Simulation summary

At the B2GP-PLYP-D3(BJ)//ωB97X-D3(BJ) level, the gas-phase ion-pair formation e⁻ + Zr(NEtMe)2 → Zr(NEtMe)⁻ + NEtMe⁺ (rearranged) + e⁻ (remark: not checked against measurements; a ground state's spin is unsure; spin-contaminated; an electronic state is unsure) shows a thermochemical reaction threshold ΔE(0 K) of 8.73 eV.
According to rev-vdW-DF2, CH2OH adsorbed on the Al/Ni-terminated NiAl(110) surface has a d(C_ads–Ni_surf), shortest of 1.99 Å, a d(O_ads–Al_surf), shortest of 1.94 Å, a C–H bond length in the adsorbate of 1.10 Å, a C–O bond length in the adsorbate of 1.52 Å and an O–H bond length in the adsorbate of 0.98 Å.
At the PBEsol on HSE06 geometries level, a divacancy (V2) in c-elemental silicon (charge +1, spin 1/2, about C2h symmetry, nucleus: Si with 4 Si at 2.34 to 2.38 Å, 3.86 Å from the atom with the most spin, mean of 4 alike) (remark: the ground state is unsure; not the lowest state that a search found) shows a spin density integrated over the atom's Voronoi cell of 0.018 electrons.
According to HSE06 (relaxed in HSE06), nitrogen substituting for oxygen in amorphous gallium zinc oxide with Ga:Zn = 1:5 (at an O site originally bonded to Ga at 1.81 Å, Zn at 1.86 Å, Zn at 1.92 Å) (remark: a learned potential made the glass; not checked against measurements, and a related check on crystals missed; one site in one model) has a ΔE_rxn of O vacancy filling (½N2 reference, charge 0 → -1, E_F = E_C, negative when favored) of 0.53 eV and a ΔE_rxn of O vacancy filling (½N2 reference, charge +2 → -1, E_F = E_C, negative when favored) of 0.43 eV.
According to r²SCAN+rVV10//rev-vdW-DF2, CH2CHCH2_ad on the mixed Co–Si termination of CoSi(100) already covered by Si adatoms at an areal density of 12.8 nm⁻² (1.17 nm² cell) (remark: the same calculation in rev-vdW-DF2 missed its lab check on clean surfaces; the surface itself rearranges; the slab's lower magnetic state isn't used) has a formation energy with CH4(g) and H2(g) as reference states of 2.27 eV and an adsorption energy penalty vs. the clean surface (positive = weaker binding) of 0.25 eV.
According to rev-vdW-DF2//r²SCAN+rVV10, the reaction pyridine → C5H4N* + H* (by C-H scission) on bare (001) face of TiSi2 in the C54 structure (Strukturbericht notation) (1.57 nm² cell) (remark: not checked against measurements; other bonds change too; the slab has a lower form) has a reaction energy to the adsorbed products, relative to the separated reactants of -1.55 eV.
At the r²SCAN ΔSCF on r²SCAN+rVV10 geometries level, a C atom (bonded to O and 2 C, and to Cu of the surface; C-O 1.44 Å, C-C 1.47 to 1.52 Å, C-surface Cu 2.05 Å) of intact adsorbed hexafluoroacetylacetone (enol) on bare Cu(111) slab (coverage 1.14 per nm²) (remark: its lab check passed, but had no case like this) shows a C 1s binding energy (referenced to the Fermi level, calibrated to one measured line) of 285.33 eV.
At the r²SCAN level, an O atom (neighbours Ga at 1.83 Å (which has 4 O), Zn at 2.00 Å (5 O), In at 2.12 Å (4 O); 2.41 Å from the defect) at an O vacancy holding one H (charge 0; as H on metal; the missing O was bonded to 1 In and 2 Ga; nearest metals Ga at 1.7 Å, In at 2.3 Å, Ga at 2.5 Å, Ga at 3.5 Å and Zn at 3.6 Å) in InGaZnO4 (amorphous, low density, 5.53 g/cm³) (remark: a learned potential made the glass; it may ionize in a larger cell; this form is never the stable one in HSE06) shows a site-projected s spin magnetisation (PAW sphere) of 0.006 electrons and an on-site p spin magnetisation within the PAW radius of 0.050 electrons.
According to HSE, oxygen vacancy in amorphous indium–gallium–zinc oxide (In:Ga:Zn atomic ratio 1:3:2) (168-atom sample no. 7) (remark: a learned potential made the glass; not checked against measurements; the RPA puts such levels lower in energy) has a (+2/0) charge transition level below the conduction band minimum, between the most stable site of each charge state of 0.49 eV.
At the PW6B95-D3(BJ)//ωB97X-D3(BJ) level, the product complex of the gas-phase protolysis RuOF4 + N2H4 → RuO(NH2NH)F3 + HF (singlet) (remark: not checked against measurements; spin-contaminated) shows a ΔH(298 K) relative to separated reactants of -184.0 kJ/mol.
According to r²SCAN, SiGe (space group F-43m) doped with 3.7×10²⁰ cm⁻³ Sb occupying 1.56% of the Si sublattice (ordered alloy, periodic array of neutral dopants, at the undoped r2SCAN lattice, no spin-orbit coupling) (remark: not checked against measurements) has a Fermi level position above the conduction band edge of the undoped host in the rigid-band approximation (RBA) at the same electron count of 0.150 eV and a rigid-band density of states at the Fermi level of the undoped host at the same electron concentration of 3.7e+21 per eV per cm³.
According to one-shot HSE06 on r²SCAN+rVV10 orbitals and geometries, a (0001) slab in vacuum with 6 cation layers cleaved from bulk wurtzite ZnO (space group P6_3mc) (2×2 cell, with 2 × (NH2⁻ added on the positive face and H⁺ added on the negative face) per 36 Å² cell) (remark: not checked against measurements; rough, as the bare film leaves this phase) has a NH3 adsorption energy per pair of charges placed on the faces, relative to the clean slab (negative if exothermic) of -2.418 eV.
At the PBEsol on r²SCAN+rVV10 geometries level, a TiO2/SnO2 superlattice (rutile phase, (100) stacking) (3 and 1 cation planes in turn, stress-free, space group P2, the ideal rutile cell's axes) (remark: not checked against measurements) shows an avg. Ti Born effective charge (BEC, aa component) of 5.45 e, a mean Born effective charge Z*_bb of Ti of 5.93 e, a mean titanium Born dynamical charge along c of 7.54 e, an avg. Sn Born effective charge (BEC, aa component) of 5.84 e, a mean Born effective charge Z*_bb of Sn of 4.96 e and a mean tin Born dynamical charge along c of 4.33 e.
At the r²SCAN level, Cr on B's site in BN (F-43m) (in its lowest form at each charge) (remark: not checked against measurements) shows a relaxation volume ΔV_rel of the +1 charge state, Fermi energy at the valence band edge of 9.4 Å³, a relaxation volume ΔV_rel of the +1 charge state, Fermi energy at the conduction band edge of 10.0 Å³, a biaxial strain coefficient of the formation energy ((001) plane, tensile strain positive) in charge state +1, Fermi energy at the valence-band maximum of -363 meV/% and a dE^f/dε under [110] uniaxial tension, charge state +1, E_F = E_V of -183 meV/%.
According to r²SCAN + Kubo-Greenwood on PBEsol geometries, B atoms dispersed at random in the lattice interstices of wolfram (Im-3m, No. 229) (12.0 per 100 lattice sites, atoms at rest, averaged over directions) (remark: not checked against measurements; spin-orbit coupling, which is left out, would probably raise it) has a residual electrical resistivity of 70.2 μΩ-cm and a residual resistivity per unit defect concentration of 5.9 μΩ cm per % of sites.
At the DFT-LDA level, Ruddlesden-Popper Sr2TiO4 ((001) film at -2% biaxial strain, space group I4/mmm, the ideal Ruddlesden-Popper cell's axes a ≤ b, single domain at 0 K and fixed strain) (remark: the same calculation in r2SCAN+rVV10 missed its lab check) shows an effective dielectric constant perpendicular to the film plane over a ±1 MV/cm field range of 21.5, an induced polarization along the film normal at E = 1 MV/cm of 1.82 μC/cm² and a capacitive energy density at 1 MV/cm (E ⊥ film plane) of 0.91 J/cm³.
At the CCSD(T)//PBE0-D3(BJ) level, the gas-phase reaction Sr(mmp)2 → Sr(mmp) + mmp (mmp: 1-methoxy-2-methyl-2-propoxo) (remark: not checked against measurements) shows a BDE_298 of 451.2 kJ/mol.
According to r²SCAN+rVV10//rev-vdW-DF2, the surface reaction CH2OH_ads → CH2_ads + OH_ads on Al3Ti(110), Al termination (remark: the same calculation in rev-vdW-DF2 missed its lab check) has an E_TS − E_IS, with the adsorbed reactant as initial state of 0.62 eV.
According to ωB97X-D3(BJ), gaseous Bi(OH)⁻ (doublet, anion of: hydroxobismuth) has a ZPE correction of 0.322 eV.
At the RPBE level, atomic O adsorbed on Ru(0001), with a full layer of H in fcc hollows (coverage 0.99 per nm², reacted: OH (with H from the surface, on Ru)) (remark: not checked against measurements; other products may be lower) shows a reactive adsorption energy from the gas (negative if exothermic) of -4.43 eV.
At the ωB97X-D3(BJ) level, an intermediate of the gas-phase ligand exchange RuCl2(CO)3 + BH3 → RuHCl(CO)3 + BH2Cl (singlet, with both the old and the new bonds) shows a Ru–Cl distance (bond broken in the reaction) of 2.40 Å, a MBO of the Ru–Cl bond that breaks in the reaction of 0.52, a B–H distance (bond broken in the reaction) of 1.37 Å, a MBO of the B–H bond that breaks in the reaction of 0.49, a ruthenium–hydrogen distance for the bond that the reaction forms of 1.72 Å and a Mayer bond order of the Ru–H bond formed in the reaction of 0.43.
At the optB88-vdW//rev-vdW-DF2 level, the reaction Cu(iPr-amd)* → Cu(CH3CH(CH2)NC(CH3)NCH(CH3)CH3)* + H* on Al-terminated θ-CuAl2(001) (iPr-amd: N,N'-diisopropylacetamidinate) (remark: this method puts whole depositions too far uphill) shows a reaction energy E_rxn, non-interacting separate adsorbates of 0.12 eV.
According to HSE06 (partly with r²SCAN force constants) + T-matrix and Boltzmann transport, carbon in an interstitial position in alpha-aluminum(III) oxide (R-3c, No. 167) (charge +4, no free-carrier scattering, 1e20 defects/cm³, averaged over directions) (remark: the same calculation in r2SCAN missed its lab check on dopants that give free carriers; the defect's scattering is probably a little low) has a reduction in lattice thermal conductivity at 300 K of 26 % and a defect contribution to the thermal resistivity at 300 K of 9.3 m K/kW.
At the ωB97M-V/SMD//B3LYP-D4 level, the SiF3-SnH3 + CH3C(O)OOH reaction in water (Si-Sn bond oxidation, cluster model of SiGeSn) (3 further explicit waters, etchant at 1 mol/L, multistep oxidation) (remark: this method missed its lab check) shows a gas-phase electronic energy component of the Gibbs free energy of activation at 25 °C of 21.1 kJ/mol, a solvation contribution to the Gibbs free energy of activation (implicit solvent, 25 °C) of -38.5 kJ/mol, a zero-point component ΔE_ZPE of the Gibbs activation energy at 25 °C of 1.5 kJ/mol, a thermal contribution to the activation enthalpy (excluding zero-point energy) at 25 °C of -1.6 kJ/mol and an entropic barrier −TΔS‡ at 25 °C of 58.6 kJ/mol.
At the LC-ωPBE-D3(BJ)/SMD//B3LYP-D4 level, the reaction of NH2OH, via its O atom, with the MoO3 cluster model MoO2(OH)-OMoO2OH that breaks the Mo–O bond in aqueous solution (3 further explicit waters, etchant at 1 mol/L, a path on which the metal first binds the new group) (remark: this method missed its lab check; rough, as its top isn't a saddle; the metal has fewer neighbors than in many solids, so may react far more easily than its film; the metal may hold too few waters; ωB97M-V's barriers on metals are below measured ones; forms with a further bridge, which can be much lower, were left out) shows an overall free-energy barrier ΔG‡ (25 °C, largest climb from the reactants or any earlier minimum) of 44.7 kJ/mol and a log10 of the Eyring rate constant per bond (s⁻¹) at 25 °C and 1 M etchant of 5.0.
At the PBE0-D3(BJ) level, the gas-phase reaction WOCl4(C2H4) → WOCl4 + C2H4 (remark: a ligand is only loosely held) shows a smallest W-C interatomic distance to the leaving ligand in the reactant of 3.240 Å, a longest W–C distance to the leaving group in the reactant of 3.243 Å, a total Wiberg-Mayer bond order to the dissociating ligand of 0.10, a net charge on the dissociating ligand in the undissociated reactant from Bader analysis of 0.04 e and an electronic dissociation energy to frozen fragments of 38 kJ/mol.
According to r²SCAN ΔSCF on r²SCAN+rVV10 geometries, an Al atom (bonded to O and 2 C, and to O of the surface) of intact adsorbed AlMe2(OiPr) on p(2×1)-O/Mo(110) (0.5 ML, threefold hollow) (coverage 0.89 per nm²) (remark: its lab check passed, but had no case like this; its calibration, in a metal, may not carry over; at best metastable, as a reacted form is lower) has an Al 2p3/2 binding energy (referenced to the Fermi level, calibrated to one measured line) of 73.19 eV.
At the r²SCAN with HSE06 band edges level, fluorine in an interstitial position in cubic yttrium sesquioxide (Ia-3, No. 206) (remark: a lower state may be missing; a further charge may be stable) shows a lowest charge state that is stable of -1 e.
At the rev-vdW-DF2//r²SCAN+rVV10 level, the reaction O-H* + (O)2Hf(NMe2)2* → (O)3Hf(NMe2)* + HNMe2 (later ligand exchange; following O-H* + Hf(NMe2)4 → O-Hf(NMe2)3* + HNMe2 and then O-H* + O-Hf(NMe2)3* → (O)2Hf(NMe2)2* + HNMe2; the grafted Hf is bonded to four O of the surface) on hydroxylated m-HfO2(-111), OH_t = 2.3 nm⁻² and OH_br = 2.3 nm⁻² (t = terminal, br = bridging) (1.31 nm² cell) (remark: r2SCAN+rVV10 missed its lab check on barriers; may be largely strain) shows an activation barrier from the start of the path of 0.70 eV, a ΔE‡_rev (adsorbed products) of 0.53 eV and a max(E_j − E_i) over all states i and later states j of the reaction path, including the desorbed state of 1.82 eV.
At the CCSD(T)//ωB97X-D3(BJ) level, the gas-phase dissociative electron attachment e⁻ + RhH → Rh + H⁻ (remark: not checked against measurements; a ground state's spin is unsure; an atom's spin-orbit lowering may be too small) shows a thermochemical reaction threshold ΔE(0 K) of 2.16 eV.
According to rev-vdW-DF2, HCOO(ads) → HCO(ads) + O(ads) on the Rh(211) surface (remark: not checked against measurements) has a reaction energy E_rxn, non-interacting separate adsorbates of 0.40 eV.
According to HSE, a nitrogen-on-gallium antisite in wurtzite gallium mononitride (P63mc, No. 186) (net spin 0 μB at charge +2 and 1 μB at charge +1, in a metastable form at charge +1) (remark: such energies were too low in their lab check) has an E_em for electron capture at q = +2 (vertical, if radiative) of 1.28 eV, an E_abs for electron photoemission to the conduction band from q = +1 (vertical) of 2.99 eV, a vertical photoluminescence energy for hole capture at charge +1 of 0.22 eV and a vertical photoionization energy for hole emission from charge state +2 of 1.94 eV.